Calculated properties

Calculations on I4PbSn [C2/m, no. 12] with r2SCAN yield a r2SCAN gap without the coupling of 2.23 eV. With r2SCAN, we obtain for half-Heusler LiZnAs [F-43m] an elastic constant (C11) of 115 GPa, an elastic constant (C12) of 34.1 GPa and an elastic constant (C44) of 51.7 GPa. With r2SCAN, we obtain for LaSrZn2 [P4/mmm, no. 123] a bulk modulus of 37 GPa. Calculations on AgBrCl6Mo [P1, no. 1] with r2SCAN+rVV10 yield an energy above hull of 84 meV/atom, a cohesive energy of 2.87 eV/atom and a density of 3.32 g/cm³. Calculations on AgBr2Cl2Tl2 [Pmm2, no. 25] with r2SCAN+rVV10 yield a mean Bader basin volume (Tl) of 30.1 Å³, a mean Bader basin volume (Ag) of 22.3 Å³, a mean Bader basin volume (Br) of 34.9 Å³ and a mean Bader basin volume (Cl) of 29.8 Å³. With r2SCAN, we obtain for Ag2Mg3Sr2 [C2/m, no. 12] a mean Bader charge (Sr) of 1.26 e, a mean Bader charge (Mg) of 0.85 e and a mean Bader charge (Ag) of -2.52 e. With r2SCAN, we obtain for YScNiRh [F-43m] a permittivity at 633 nm (ε1) of -2.2 and a permittivity at 633 nm (ε2) of 9.8. With r2SCAN+rVV10, we obtain for Sb2Si [Pbam, no. 55] an electron effective mass of 0.39 m_e. Calculations on CuGa5Te8 [P-42m, no. 111] with r2SCAN+rVV10 yield a mean Bader basin volume (Cu) of 16.9 Å³, a mean Bader basin volume (Ga) of 18.3 Å³ and a mean Bader basin volume (Te) of 38.5 Å³. With r2SCAN, we obtain for barium magnesium fluoride (BaMgF4) [Cmc2_1, no. 36] a mean Bader charge (Ba) of 1.74 e, a mean Bader charge (Mg) of 1.79 e and a mean Bader charge (F) of -0.88 e. Calculations on CaIn4Pd [Cmcm, no. 63] with r2SCAN yield a formation energy of -0.53 eV/atom. With r2SCAN+rVV10, we obtain for CsPRa [Pnma, no. 62] a formation energy of -0.82 eV/atom. Calculations on Ta3V [Cmcm, no. 63] with r2SCAN yield a magnetic moment of 0.00 μB/atom. With r2SCAN+rVV10, we obtain for C26H22N4O6 [P-1, no. 2] an electron mass (at 10° from a) of 8.2 m_e, an electron mass (at 13° from [1−1−1]) of 11 m_e and an electron mass (at 22° from [01−1]) of 13 m_e. Calculations on BrN3Rb2 [P4/mbm, no. 127] with r2SCAN+rVV10 yield a hole mass (in the ab plane) of 1.7 m_e. With r2SCAN+U, we obtain for O12Ti4Y3 [Pnma, no. 62] a nearest neighbours (Ti–O) of 1.82 Å and a nearest neighbours (Y–O) of 2.22 Å. With r2SCAN+rVV10, we obtain for PS2Se2Y [P-1, no. 2] an energy above hull of 18 meV/atom, a cohesive energy of 4.34 eV/atom and a density of 3.66 g/cm³. With r2SCAN+rVV10, we obtain for CrNb2Te6 [P-1, no. 2] a mean Bader charge (Cr) of 0.96 e, a mean Bader charge (Nb) of 1.24 e and a mean Bader charge (Te) of -0.57 e. Calculations on La4AgSn8 [Pmm2] with r2SCAN yield a mean Bader basin volume (La) of 24.6 Å³, a mean Bader basin volume (Ag) of 22.9 Å³ and a mean Bader basin volume (Sn) of 32.1 Å³. Calculations on CuPS3 [C2/m, no. 12] with r2SCAN yield a gap slope with pressure of -20.1 meV/GPa, a calculated gap slope with log volume of 0.35 eV, a calculated least direct gap slope with log volume of -0.07 eV and a hydrostatic bulk modulus of 17.4 GPa. Calculations on La4Ir2Se [R-3m] with r2SCAN+rVV10 yield a mean Bader basin volume (La) of 27.2 Å³, a mean Bader basin volume (Ir) of 33.5 Å³ and a mean Bader basin volume (Se) of 34.0 Å³. With r2SCAN, we obtain for BiMg3Rh4 [R-3m, no. 166] a reflectance (450 nm) of 53 %, a reflectance (550 nm) of 56 %, a reflectance (633 nm) of 54 % and a reflectance (650 nm) of 55 %. Calculations on Sb2Sc [Pnma, no. 62] with r2SCAN yield an absorption of a small sphere in water (400 to 700 nm) of 10 μm²/μm³ and an absorption of a small sphere in water (700 to 1350 nm) of 4.3 μm²/μm³. Calculations on C6La2Y [C2/m, no. 12] with r2SCAN yield a shear modulus of 41.2 GPa, a Young's modulus of 109 GPa, a Poisson ratio of 0.32, a density of 5.06 g/cm³, a hydrostatic bulk modulus of 98.6 GPa and a universal anisotropy index of 5.8.